Calculated properties

## monoclinic Cu2SeBr3 (C2/m, monoclinic)
hybrid DFT (HSE06) results
calculated bandgap: 0.00 eV

## Na2Ag2CdBr6 (C2/m)
r²SCAN+rVV10 results
electron density-of-states effective mass: 0.32 m0
effective density of states at the conduction band edge at 300 K: 4.5e+18 per cm³
gap to the next-higher conduction band: 2.06 eV
effective mass of a hole (m*_h): 1.9 m0
m_h* (DOS): 3.3 m0
effective valence band density of states (300 K): 1.5e+20 per cm³

## monoclinic AgAu8Ga2 (C2/m, monoclinic)
DFT (r2SCAN) results
color coordinate L*: 89
redness (a*): -1
b* (CIELAB color): 11
CIELAB chroma: 11

## orthorhombic Nb3SiB (Cmcm, orthorhombic)
DFT (r2SCAN) results
optical absorption per unit volume of a small spherical particle in water between 400 and 700 nm: 12 μm²/μm³
optical absorption per unit volume of a small spherical particle in water between 700 and 1350 nm: 4.6 μm²/μm³

## monoclinic C7H4ClFO (P2_1/c, monoclinic)
r²SCAN+rVV10 shifted to the HSE06 gap results
RI (long-wavelength limit): 1.80
electronic part of the relative permittivity (ε_el): 3.25
n(589 nm): 1.86
optical birefringence (λ → ∞): 0.468
Δn(589 nm): 0.540
V-number: 18

## tetragonal Sr2Cu4SnGe3 (P-4m2, tetragonal)
DFT (r2SCAN) results
K_0: 77 GPa

## hexagonal BaSr2Au6 (P6/mmm, hexagonal)
DFT (r2SCAN) results
spectral width of the hyperbolic regime: 0.00 eV
average interband ε₂ between 800 and 2500 nm: 12

## tetragonal La2CoGaBi (P4/mmm, tetragonal)
r²SCAN+rVV10 results
Bi-site V_zz: -12.8 ×10²¹ V/m²
Bi quadrupolar asymmetry parameter η_Q: 0.00
magnitude of C_Q(Bi): 131 MHz
Bi NQR frequency ν_NQR (highest line): 21.8 MHz

## orthorhombic Nb12Rh3Ir (Pmmm, orthorhombic)
DFT (r2SCAN) results
formation energy from the elements: -0.36 eV per atom

## cubic Co4GaS8 (F-43m, cubic)
DFT (r2SCAN) results
Re ε_r at 633 nm wavelength: 10
imaginary part of the dielectric function at 633 nm: 14

## monoclinic Bi5O7(NO3) (P2_1/c, monoclinic)
DFT (r2SCAN) results
electron density-of-states effective mass: 6.1 m0
effective density of states at the conduction band edge at 300 K: 3.8e+20 per cm³
gap to the next-higher conduction band: 0.00 eV
effective mass of a hole (m*_h): 12 m0
m_h* (DOS): 8.5 m0
effective valence band density of states (300 K): 6.2e+20 per cm³

## rhombohedral YGa3 (R-3m, rhombohedral)
DFT (r2SCAN) results
N(E_F): 0.30 per eV per atom

## orthorhombic BaSrSnGe (Amm2, orthorhombic)
DFT (r2SCAN) results
distance between the nearest tin and germanium atoms: 2.81 Å
distance between the nearest strontium and tin atoms: 3.46 Å
distance between the nearest barium and germanium atoms: 3.47 Å

## orthorhombic RbKPdCl4 (Pmmm, orthorhombic)
r²SCAN+rVV10 results
formation energy from the elements: -1.66 eV per atom

## Y2Cu3Si (Fmmm)
DFT (r2SCAN) results
interband ε_2 at 3 eV: 6.7
interband ε_2 at 5 eV: 8.0

## tetragonal LaCoNiAs2 (P4/nmm, tetragonal)
hybrid DFT (HSE06) results
calculated bandgap: 0.00 eV